Computed values

ordered Ba0.5Ca0.5PtSn2 [#38] by r2SCAN meta-GGA → nearest neighbours (Pt–Sn) 2.75 Å, nearest neighbours (Ba–Pt) 3.27 Å, nearest neighbours (Ca–Pt) 3.27 Å
AlCuSc2 [#123] by r2SCAN meta-GGA → quadrupole coupling size (Cu) 3.83 MHz, highest NQR line (Cu) 1.92 MHz, field gradient Vzz (Al) -1.44 ×10²¹ V/m², field gradient's asymmetry (Al) 0.00, quadrupole coupling size (Al) 5.09 MHz, highest NQR line (Al) 1.53 MHz
CoMn2Mo [#225] by r2SCAN meta-GGA → mean Bader charge (Mo) 0.04 e, mean Bader charge (Mn) 0.22 e, mean Bader charge (Co) -0.49 e
CaRhAuSi2 [I-4m2] by r2SCAN meta-GGA → resistivity times mean free path along worst axis 13.9 ×10⁻¹⁶ Ω m²
C12H8FeN2 [#11] by r2SCAN+rVV10 → nearest neighbours (H–C) 1.08 Å, nearest neighbours (N–C) 1.16 Å, nearest neighbours (C–C) 1.41 Å, nearest neighbours (Fe–C) 2.01 Å
C11H16ClN5O2 [Cc] by r2SCAN+rVV10 shifted to the HSE06 gap → refractive index at 589 nm (along b) 1.67, refractive index at 589 nm (at 6° from c) 1.70, refractive index at 589 nm (nearly perpendicular to the bc plane) 1.84
AgO5Se2 [#60] by r2SCAN meta-GGA → energy above hull 47 meV/atom, cohesive energy 3.35 eV/atom, density 4.71 g/cm³
NaPt2Se3 [P63mc] by r2SCAN meta-GGA → distance to the next valence band 0.00 eV
Mo7O22Tl2 [#15] by r2SCAN meta-GGA → electron density of states mass 5.4 m_e, effective density of conduction states at 300 K 3.2e+20 per cm³, distance to the next conduction band 0.00 eV, hole mass 5.4 m_e, hole density of states mass 6.0 m_e, effective density of valence states at 300 K 3.7e+20 per cm³
C12H8Ag2N4 [#15] by r2SCAN+rVV10 → mean Bader charge (Ag) 0.53 e, mean Bader charge (C) 0.30 e, mean Bader charge (N) -1.29 e, mean Bader charge (H) 0.06 e
Pd2Se4V [#12] by r2SCAN meta-GGA → largest spin moment within a sphere 1.72 μB
Ag4Ho3Sn4 [#71] by r2SCAN meta-GGA → permittivity at 633 nm (ε1) 7.2, permittivity at 633 nm (ε2) 19
ordered Mg0.75Zn0.25Al3 [#123] by r2SCAN meta-GGA → colour CIELAB (L*) 95, colour CIELAB (a*) -1, colour CIELAB (b*) -1, colour CIELAB (C*) 1
Ba2BiLaO6 [#225] by r2SCAN meta-GGA → nearest neighbours (Bi–O) 2.09 Å, nearest neighbours (La–O) 2.33 Å, nearest neighbours (Ba–O) 3.13 Å
Al2EuPd3 [#191] by r2SCAN meta-GGA → electrons per atom (filled shells, Al 3p) 2.0, band centre from the Fermi level (filled shells, Al 3p) -3.32 eV
CFe2Ga2Sc [#123] by r2SCAN meta-GGA → plasma frequency 3.07 eV, rms Fermi velocity 2.79 ×10⁵ m/s, resistivity times mean free path 16.9 ×10⁻¹⁶ Ω m², lowest plasma frequency 2.89 eV, highest plasma frequency 3.15 eV, resistivity times mean free path along best axis 15.8 ×10⁻¹⁶ Ω m²